DFT results

(11-20) CaHgBr2 surface (space group R-3m), 14.5 Å film
functional: HSE06 hybrid DFT
remark: doubtful: the result may owe much to the strain of another method's geometry
calculated direct gap E_g,dir: 2.572 eV

TiCoNi2 (space group P4/mmm), Ir replacing Co (Ir_Co), 1 in 8
functional: DFT (PBEsol)
density of states within about 0.4 eV of the Fermi energy: 0.812 states/eV per atom
spin polarization around the Fermi energy: -32.20 %
total magnetic moment per cell: 5.365 μ_B
maximum spin magnetic moment on a single atom: 0.543 μ_B

LaRuSi2 (space group P21/m), Pd replacing Ru (Pd_Ru), 1 in 8
functional: DFT (PBEsol)
density of states within about 0.4 eV of the Fermi energy: 0.415 states/eV per atom

CaRuFeP2 (space group I-4m2), neutral vacancy on the P sublattice (V_P), 25-atom cell, from the pure elements
functional: r2SCAN meta-GGA
remark: doubtful: it includes the strain energy of another functional's geometry
E_f: 3.79 eV